First-principles data

revPBE+D3(BJ) predicts that the (010) surface of α-PbO2-type SnO2 (Pbcn) (11.7 Å film) (remark: doubtful: it includes the strain energy of another functional's geometry) has a surface formation energy of 1.71 J m-2.
PBE gives HfZrN2 (P4/mmm) (remark: doubtful: it includes the strain energy of another functional's geometry) a formation energy per atom of -1.86 eV/atom.
rSCAN predicts that Al2Ga3AsSb4(100) (Imm2, orthorhombic) (film thickness 8.6 Å) has a conduction band minimum below the vacuum level of 4.23 eV.
SevenNet-0 (machine-learned potential) predicts that the neutral V_{O} defect (site 1 of 4) in Ti2SrBaO6 (P4mm, tetragonal) (30-atom cell, chemical potentials of the pure elements) has a defect formation enthalpy ΔHf of 4.99 eV.
PBE gives MoSiC2(11-20) (R3m, rhombohedral) (film thickness 9.3 Å) an avg. NN distance rNN of 1.906 Å, a vertical distance between the film's topmost and bottommost nuclei of 8.061 Å and a shortest interatomic distance of 1.815 Å.
PBEsol gives the P_{S} defect in YKS2 (R-3m, rhombohedral) (site fraction 1/26) a total spin magnetic moment of the cell of 1 Bohr magnetons and a highest spin magnetic moment among all atomic sites of 0.504 Bohr magnetons.
PBEsol gives the neutral V_{Ca} defect (next to 12 Al and 4 Cu) in Al7CuCa2 (P4mm, tetragonal) (40 atoms per supercell) a DOS within ~0.4 eV of EF of 0.305 states/eV per atom.
PBEsol predicts that Ni2Pt2Si3Ge (I4mm, tetragonal) has a mixing energy relative to PtNiSi2 and PtNiGe2 in the P4mm structure of 7.528 meV/atom.
PBEsol predicts that NbN (P-3m1, trigonal) has a DOS within ~0.4 eV of EF of 0.313 states/eV per atom.
PBEsol predicts that the Nb_{Ti} defect (6-fold site) in Ti2BiNaO6 (R3, rhombohedral) (25% Nb doping) has a cell length a of 5.491 Å, a lattice parameter c of 13.52 Å, an average nearest-neighbor distance at the 6-coordinate dopant site of 1.994 Å and a change in average atomic volume of 1.251 %.
r2SCAN predicts that a neutral H interstitial in WTiIr2O8 (Immm) (24-atom cell, from the pure elements) has a defect formation enthalpy ΔHf of 0.09 eV.
PBE predicts that the (10-10) surface of Ta2NbN3 (P-62m) (13.5 Å film) (remark: doubtful: it includes the strain energy of another functional's geometry) has a surface formation energy of 3.25 J m-2.
PBE predicts that MoHfC(11-20) (P3m1, trigonal) (film thickness 6.3 Å) has a DOS within ~0.2 eV of EF of 0.723 states/eV per atom.
PBEsol predicts that the neutral Te_{Sb} defect in a sheet of BiSbTe3 (20 atoms per supercell) has an out-of-plane distance between the outermost atoms of 7.538 Å, a mean outward relaxation of the nearest neighbours around the defect of 0.078 Å and a greatest distance moved by any host atom of 0.339 Å.
revPBE+D3(BJ) predicts that GaInCu2O4(11-20) (P-3m1, trigonal) (film thickness 8.0 Å) (remark: doubtful: it includes the strain energy of another functional's geometry) has a surface formation energy of 1.14 J m-2.
MACE-MPA-0 (machine-learned potential) gives NbYO4 (P2_1, monoclinic) (remark: without LO-TO splitting) a highest Γ-point phonon frequency of 721 cm⁻¹. Measurements on NbYO4 (M fergusonite (monoclinic), C2/c) find a highest zone-centre phonon of 832 cm⁻¹ (Raman-active modes only, Raman spectroscopy).
LDA predicts that Ga6As3PN2 (P1, triclinic) has an electron effective mass m* of 0.09 mₑ.
r2SCAN predicts that rock-salt YSe(001) (film thickness 11.4 Å) has an E_vac − EF of 2.74 eV.
PBE gives Sn8AuPd(010) (C222, orthorhombic) (film thickness 17.6 Å) a surface formation energy of 0.35 J m-2.
PBEsol gives PtK2H4(100) (I4/mmm, tetragonal) (film thickness 11.4 Å) a surface formation energy of 0.25 J m-2.
LDA predicts that Zn3Si2GeN6(10-10) (P31m, trigonal) (film thickness 9.4 Å) (remark: doubtful: it includes the strain energy of another functional's geometry) has a surface formation energy of 1.41 J m-2.
LDA predicts that a two-dimensional crystal of BiSbBr6 has an IP of 6.83 eV.
PBE gives Sn2Nb(010) (Fddd, orthorhombic) (film thickness 9.9 Å) a DOS within ~0.2 eV of EF of 0.685 states/eV per atom.
HSE06 predicts that a two-dimensional crystal of BiSbSTe2 (R3m, rhombohedral) (layer count 2) has a theoretical direct gap Eg,dir of 0.807 eV.
r2SCAN predicts that MoVN2(10-10) (P6_3/mmc, hexagonal) (film thickness 12.1 Å) has a DOS within ~0.2 eV of EF of 0.459 states/eV per atom.
LDA gives AlYO3(11-20) (R-3c, rhombohedral) (film thickness 10.5 Å) an IP of 6.91 eV.
r2SCAN gives Ni2KSe2(101) (I4/mmm, tetragonal) (film thickness 7.4 Å) a DOS within ~0.2 eV of EF of 0.943 states/eV per atom.
EAM (force field) gives Cu2AgNi (P4mm, tetragonal) (remark: doubtful: it relaxed to a cell whose proportions differ from the given one's by over 8%) a C44 of 55.73 GPa, a Poisson's ratio νH in the Hill approximation of 0.381, an aggregate compressional wave velocity VP of 4.076 km/s, a vt (polycrystal) of 1.786 km/s and a Debye characteristic temperature from elastic data of 253.2 K.
PW91 predicts that Mg5AgAuZn5 (Pm) (remark: doubtful) has a DOS within ~0.4 eV of EF of 0.326 states/eV per atom.
PBEsol+D3(BJ) predicts that the As_{Si} defect in ordered Ge0.875Si0.125 (R3, rhombohedral) (site fraction 1/4) has a DOS within ~0.4 eV of EF of 0.233 states/eV per atom.
PET-OMAD-S (machine-learned potential) gives the (100) surface of Pd2GeSi (Pmn21) (6.9 Å film) a surface formation energy of 1.38 J m-2.
PBE predicts that the neutral V_{Mg} defect in ordered Mg0.5Zn0.5O (Pmn2_1, orthorhombic) (32-atom cell, chemical potentials of the pure elements) has a defect formation enthalpy ΔHf of 8.12 eV.